Computed values

The (110) surface plane of Ti<sub>5</sub>Ni<sub>3</sub> [P4/mmm] (4.2 Å film) was studied in HISS, where its density of electronic states g(E) within roughly 0.2 eV on either side of the Fermi level equals 0.474 states/eV per atom.
Within HSE06 hybrid DFT, the (010) surface plane of Y<sub>3</sub>RhPd<sub>2</sub>InSn<sub>2</sub> [Amm2] (19.9 Å film) is found to have a calculated electronic band gap of 0.0 eV.
Within HISS, the (100) surface plane of LaGe (lanthanum monogermanide) [Cmcm] (9.1 Å film) is found to have an E<sub>vac</sub> − E<sub>F</sub> of 3.2 eV.
Within r2SCAN meta-GGA, Cl incorporated on the Te sublattice (ClTe) (site 1 of 3) in Zr<sub>5</sub>Te<sub>6</sub> [P-3m1] (1 in 18) is found to have a lattice constant a of 11.76 angstrom, a cell parameter along the c axis of 7.156 angstrom, an average distance from the dopant site to its 5 nearest neighbors of 2.889 angstrom and a relative change in volume per atom of -0.895 %.